First-principles data

Crystal, Functional, Remark, Relative energy of the deepest site (zero: adatom on pristine sheet) [eV]
one Re atom on free-standing graphene with a four-atom hole (one C and its three neighbours), rev-vdW-DF2 on r²SCAN+rVV10 geometries, the same calculation in r2SCAN+rVV10 missed its lab check, -5.91